Compound & Space group & Theory & Formation energy from the elements [eV/atom] \\
\hline
LaDyAl2O6 & Pmn21 & SCAN & -3.65 \\
GaIrV2O8 & Pnnm & r2SCAN+U & -1.98 \\
K40Cu7SbO16Se8 & Fmm2 & HSEsol & -1.15 \\
Ta3W5Pt & P4/nmm & r2SCAN & -0.22 \\
SrAgScTeO6 & Pc & r2SCAN & -2.17 \\
Ca2LaMg2Si2O8(AsO4) & I41/acd & r2SCAN & -3.00 \\
RbSiF5 & P-3m1 & r2SCAN+rVV10 & -3.43 \\
Nb4Co3NiSn4 & P-43m & r2SCAN & -0.27 \\
Co4Ni5 & I4/mmm & r2SCAN & 0.00 \\
ZnBeF4 & I41/a & r2SCAN & -2.97 \\
MnFeB & Fmmm & revTPSS & -0.38 \\
KPtGa2 & P21/c & r2SCAN+rVV10 & -0.41 \\